First-principles data

Crystal  Symmetry  System  Method  Remark  Electron affinity (EA) [eV]  experiment
lead sulfite (PbSO3)  P21/m, #11  (0 1 0) surface, d_slab = 5.3 Å  DFT (PBEsol)  -  2.94  -
SnPtSe3S  -  nanosheet  r2SCAN meta-GGA  doubtful  4.69  -
CaPbS2(11-20) slab  R-3m, #166  d_slab = 4.1 Å  DFT (PBE)  -  2.29  -
lithium nitride hydride (Li4NH)  I41/a, #88  (0 0 1) surface, d_slab = 9.8 Å  WC  -  1.35  -
calcium chloride (CaCl2)  -  slab cut parallel to the (111) plane, ~8 Å thick  PBE+D3  -  2.05  -
Al2NP  R3m  (11-20) surface, 5.2 Å film  HSE06 hybrid DFT  -  4.08  -
CsTlClI(1 1 0) slab  P4mm, #99  d_slab = 10.3 Å  WC  -  2.11  -
lithium antimonide (Li3Sb)  P63/mmc, #194  (11-20) surface, d_slab = 11.4 Å  LAK  -  3.18  Li3Sb (hexagonal, P63/mmc): electron affinity = 2.9 eV (n-type photocathode)
AlBN2  -  slab cut parallel to the (11-20) plane, roughly 8 Å in thickness, corresponding to a {110} face of the cubic parent  r2SCAN meta-GGA  -  2.24  -
Pb6SnGeI16  -  sheet  DFT (PBE)  -  3.88  -
titanium dioxide (TiO2)  -  slab cut parallel to the (001) plane, ~9 Å thick  DFT-LDA  -  4.38  -
GST (Ge2Sb2Te5)  Cm, #8  (0 1 0) surface, d_slab = 12.0 Å  r2SCAN meta-GGA  -  4.05  -
hafnium oxysulfide (HfOS)  P213, #198  (0 0 1) surface, d_slab = 11.3 Å  PBE0@PBE  -  2.17  -
ordered Si0.5Ge0.5(0 1 0) slab  Pmm2, #25  13.9 Å layer with hydrogen surface passivation  rVV10  -  3.68  -
zinc blende gallium phosphide(1 1 0) slab  F-43m, #216  d_slab = 3.8 Å  PBE+D3  -  3.73  electron affinity = 3.45 eV (single crystal, (110) face, cleaved surface, approximate preliminary value, photoemission)
MnCrAl2O4Cl4  Fmm2  sheet, 2 layers  rVV10  doubtful  5.98  -
ordered Ge0.75Si0.25(11-20) slab  R3m, #160  6.0 Å layer with hydrogen surface passivation  DFT (PBEsol)  -  3.16  -
rutile HfO2  P42/mnm  (100) surface, 12.0 Å film  r2SCAN meta-GGA  -  3.42  HfO2 (phase not stated): electron affinity = 2.5 eV
BAlP2(11-20) slab  R3m, #160  d_slab = 3.5 Å  DFT (PBE)  -  4.11  -
ZrGeO4  I41/a  (001) surface, 5.3 Å film  DFT (PBE)  -  3.89  -
LiSbTe2(1 0 0) slab  P-421m, #113  d_slab = 14.6 Å  rev-vdW-DF2  -  4.52  -
lanthanum lutetium oxide (LaLuO3)  P3m1, #156  (11-20) surface, d_slab = 5.6 Å  HSE06@PBE  -  1.29  -
Cr2NCl(11-20) slab  P3m1, #156  d_slab = 4.7 Å  DFT (PBEsol)  doubtful  4.51  -
yttrium orthoaluminate (YAlO3)  R-3c, #167  (11-20) surface, d_slab = 10.6 Å  DFT (PBEsol)  -  2.45  -